Calculated properties

HSE06 predicts that LuAP (space group P6_3/mmc) has a magnetic moment of 0.00 μB per atom. r²SCAN gives Ba2Cd(BO3)2 (space group R-3m) a magnetic moment of 0.00 μB per atom. PBE0 gives KCN (space group I4mm) a magnetic moment of 0.00 μB per atom. r²SCAN predicts that Sr2VMoO6 (space group Fm-3m) has a magnetic moment of 0.00 μB per atom. r²SCAN gives ZrVSe2 (space group P2_1/m) a magnetic moment of 0.00 μB per atom. r2SCAN+U predicts that mercury ferrite (space group Fd-3m) has a magnetic moment of 0.00 μB per atom. r2SCAN+U predicts that LiMnGa2O5 (space group C2/m) has a magnetic moment of 0.00 μB per atom. r²SCAN predicts that Nb2VN5 (space group Cmcm) has a magnetic moment of 0.00 μB per atom. r2SCAN+D4 gives lanthanum oxyhydroxide (space group P2_1) a magnetic moment of 0.00 μB per atom. HSE06 predicts that rock-salt AgF (space group Fm-3m) has a magnetic moment of 0.00 μB per atom. r²SCAN gives NaLiB2O4 (space group P-1) a magnetic moment of 0.00 μB per atom. r2SCAN+U predicts that AgCoCrF6 (space group Pc) has a magnetic moment of 0.67 μB per atom. r2SCAN+rVV10 gives AgInSiS4 (space group I-4) a magnetic moment of 0.00 μB per atom. PBE predicts that pyrite-type nickel diphosphide has a magnetic moment of 0.00 μB per atom. r2SCAN+U gives LiMn2FeO4 (space group Pmn2_1) a magnetic moment of 0.62 μB per atom. HSEsol gives SrCaCdP2 (space group Cmc21) a magnetic moment of 0.00 μB per atom. r²SCAN gives europium orthosilicate (space group Fddd) a magnetic moment of 2.00 μB per atom. Experimentally, Eu2SiO4 (orthorhombic, Pnma) has a saturation moment per atom of 1.71 μB (powder, 0 K). r2SCAN+rVV10 gives NaInS2 (space group P2/m) a magnetic moment of 0.00 μB per atom. PBE predicts that Y2HgF7 (space group C2/m) has a magnetic moment of 0.00 μB per atom. r2SCAN+U gives potassium ferrite (space group R-3m) a magnetic moment of 0.00 μB per atom. r2SCAN+U predicts that Ba2CuUO6 (space group I4/m) has a magnetic moment of 0.00 μB per atom. HSE06+D3 predicts that Na2LiAuO2 (space group Ibam) has a magnetic moment of 0.00 μB per atom. r2SCAN+rVV10 gives Pt2Te2Se (space group R-3m) a magnetic moment of 0.00 μB per atom. PBE predicts that Eu4O3Br2 (space group P-3m1) has a magnetic moment of 3.11 μB per atom.